Simulation summary

compound  symmetry  system  theory  remark  result
adsorbate-free Si(001)-(2x1)  -  band of the scissor of SiH2 bonded to Cl and Si (one mode per cell) at the reacting site after the step SiH3Cl(g) → SiH2Cl* + H* (at the two atoms of one dimer (bare Si and bare Si)), A<sub>cell</sub> = 2.4 nm²  GGA-PBEsol  the product may have lower forms  vibrational frequency in the harmonic approximation 878 cm^-1
amorphous SiCN:H dielectric whose H atomic fraction is 39% (represented by Si<sub>36</sub>N<sub>22</sub>C<sub>28</sub>H<sub>54</sub>)  -  reaction Si-H + H2O → Si-OH + H2 of one molecule with one Si-H bond, at one 1.5 Å bond picked for a low transition state, with the attacked Si bonded to 1 H, 1 N and 2 C, and the leaving H to 1 Si, before the molecule comes  r2SCAN+rVV10  the glass is a bond-switching model  atoms-in-molecules (AIM) charge on the Si undergoing attack 2.83 e; Bader charge on the leaving H atom -0.68 e
bare Ru(0001) surface  -  C atom (bonded to 3 H and Si; one of 3 alike) of intact adsorbed SiMe3(NEt2), adsorbed at an areal density of 0.99/nm²  RPBE ΔSCF on r2SCAN+rVV10 geometries  its lab check passed, but had no case like this; the hole is probably overscreened in this small cell; a charge-transfer final state, so the main line may lie higher  carbon 1s electron binding energy below the Fermi level after calibration against a single experimental peak 285.02 eV
reaction Ti(N(CH3)2)3Cp(g) + 3 Al(C2H5)3(g) → Al3Ti(s) + 3 CH3NCH2(g) + 23/2 C2H4(g) + 7/2 H2(g)  -  -  ωB97M(2) with measured sublimation enthalpies and rev-vdW-DF2's formation energy of the solid  the same calculation in ωB97M-V missed its lab check  ΔH<sub>rxn</sub>(298 K) 11.32 eV
amorphous indium-zinc oxide (1:1 In:Zn)  -  In atom (neighbours O at 2.06, 2.06, 2.13, 2.15 and 2.46 Å; nearest metal Zn at 2.77 Å; 2.12 Å from the defect) at an O vacancy (charge +1; the missing O was bonded to 3 In and 1 Zn; nearest metals Zn at 1.8 Å, In at 2.1 Å, In at 2.1 Å, In at 2.9 Å and In at 3.1 Å)  LAK on r2SCAN geometries  a learned potential made the glass; it may ionize in a larger cell; this form is never the stable one in HSE06  l = 0 component of the spin population in the atom's PAW augmentation sphere -0.003 electrons; atomic p spin population (PAW sphere) 0.002 electrons; d-orbital spin population in the atom's PAW sphere 0.007 electrons
reaction Ir(cyclo[CCHCHCHCH])(C2H4)2* → Ir(C2H4)2* + cyclo[CCHCHCHCH]* on Si-terminated IrSi(011) (axes b < a < c)  -  -  optB88-vdW//rev-vdW-DF2  the same calculation in rev-vdW-DF2 missed its lab check  activation barrier relative to the adsorbed reactant 0.97 eV
acid-hydrolytic rupture of the Si–N linkage of Si(NH<sub>2</sub>)<sub>3</sub>-NH<sub>2</sub> (a molecular model of silicon nitride) by H<sub>3</sub>O⁺ in aqueous media  -  3 added explicit waters, c(etchant) = 1 mol/L, along the associative path  ωB97M-V/C-PCM//B3LYP-D4  this method missed its lab check  relative Gibbs energy of the pre-reactive complex (25 °C, separated reactants as zero) -29.5 kJ mol⁻¹; relative Gibbs energy of TS1 (Si-O formation, 25 °C, separated reactants taken as zero) -6.3 kJ mol⁻¹; free-energy difference at 25 °C (first intermediate, an adduct, minus separated reactants) -17.6 kJ mol⁻¹; ΔG‡ of TS2 (3 H transfers) measured from the separated reactants at 25 °C -5.2 kJ mol⁻¹; ΔG of the second intermediate vs. separated reactants (adduct, 25 °C) -94.3 kJ mol⁻¹; Gibbs energy ΔG of the Si–N bond-breaking transition state TS3 at 25 °C referenced to infinitely separated reactants -59.2 kJ mol⁻¹
polar o-HfO<sub>2</sub> co-doped on the cation sublattice with Gd (12.5%) and Ta (12.5%)  -  fully relaxed, single Hf<sub>24</sub>Gd<sub>4</sub>Ta<sub>4</sub>O<sub>64</sub> SQS  HSE  -  mean static dielectric constant at fixed strain 23.4; static relative permittivity ε<sub>r</sub> along the long axis a at constant strain 20.0; static relative permittivity ε<sub>r</sub> along the b axis at constant strain 25.7; static dielectric constant parallel to the polarization axis c at constant strain 24.6
free-standing (001) slab of monoclinic (P21/c) Hf<sub>0.5</sub>Zr<sub>0.5</sub>O<sub>2</sub> with 6 cation layers  -  hafnium and zirconium occupying alternate planes, 1 HF added to each face of the 27 Å² cell  r2SCAN+rVV10  not checked against measurements; sensitive to the arrangement of H; the k-mesh can miss a band edge  ionisation potential referenced to the higher of the two faces' vacuum levels 7.93 eV; IP (surface with the lower vacuum level) 7.82 eV; electron affinity χ on the side with the higher vacuum level 3.49 eV; E<sub>vac</sub> − E<sub>CBM</sub> on the side where the vacuum level is lower 3.38 eV; calculated E<sub>g</sub> (counting any surface states) 4.44 eV
gaseous Zr(NEt2)  -  name: (diethylamido)zirconium  ωB97M-V without VV10//ωB97X-D3(BJ)  not checked against measurements; a ground state's spin is unsure  rotationally averaged electronic polarisability in the static limit 26.2 Å³
a shorted capacitor of tetragonal (P4mm) BaTiO3 (001) between TiC(001) electrodes  -  16 cation planes thick, ending in TiO2 below and BaO above, rock-salt TiC strained to fit the film, abrupt single-domain model, polarized away from the top interface  r2SCAN+rVV10  not checked against measurements; the electrode is strained by up to 8.2%; carriers spilled into the film in r2SCAN+rVV10, so barriers and fields reflect a pinned band edge, not the interface  P<sub>z</sub>(film center)/P<sub>z</sub>(bulk) 98 %
zinc-blende gallium monoarsenide  F-43m, cubic  S–Si defect pair (SAs–SiAs), charge 0, Cs symmetry, local vibrational mode: the highest of 3  RPBE at r2SCAN's lattice  -  harmonic frequency calculated in the 64-atom host supercell with one k-point 393 cm^-1
interstitial O in amorphous In-Zn oxide (In:Zn = 1:3)  -  at a site where it rests at charge 0 as a peroxide ion, with O bonded to Zn at 2.07 Å, In at 2.28 Å, In at 2.41 Å, and O bonded to Zn at 2.05 Å, Zn at 2.10 Å, In at 2.22 Å  r²SCAN  a learned potential made the glass; not checked against measurements, and a related check on crystals missed; a single hole may be bound too weakly; one site in one model; includes a lasting rearrangement of the glass  acceptor level (0/-1) below E<sub>c</sub> 0.52 eV; acceptor level (0/-1) above E<sub>v</sub> 0.35 eV
the reaction Al(CH3)* → Al* + CH3* on Mo(321)  -  -  r2SCAN+rVV10//rev-vdW-DF2  this method puts whole depositions too far uphill  ΔE<sub>rxn</sub> (species adsorbed separately) -0.50 eV
amorphous gallium-zinc oxide (5:1 Ga:Zn)  -  O vacancy holding two H (charge +1; as unbonded H and H on metal; the missing O was bonded to 3 Ga; nearest metals Ga at 1.7 Å, Ga at 2.1 Å, Ga at 2.5 Å, Ga at 3.0 Å and Ga at 3.4 Å)  HSE06 on r2SCAN geometries  not checked against measurements; a learned potential made the glass; this form is never the stable one in HSE06  second-moment width √M<sub>2</sub> of the full In, Ga and H ESR hyperfine envelope 23.5 mT; overall ESR hyperfine broadening from In, Ga and H nuclei (standard deviation σ, single dominant nucleus excluded) 4.5 mT; effective fraction of the ~170-atom cell over which the spin is delocalised (participation ratio) 0.016
reactant complex of the gas-phase reaction MoF6 + cyclo[NHSiH2NHSiH2] → Mo(cyclo[NSiH2NHSiH2])F5 + HF  -  singlet; second reactant: a molecular model of a silazane ring of two Si; surface modeled: silicon nitride  ωB97X-D3(BJ)  -  interatomic distance R(Mo-F) for the bond cleaved during the reaction 1.86 Å; Mayer bond order for the molybdenum–fluorine bond that undergoes cleavage in the reaction 0.94; interatomic distance R(H-N) for the bond cleaved during the reaction 1.02 Å; Mayer bond order for the hydrogen–nitrogen bond that undergoes cleavage in the reaction 0.89; r_Mo–N (bond formed during the reaction) 2.23 Å; Mayer bond order of the Mo–N bond formed in the reaction 0.62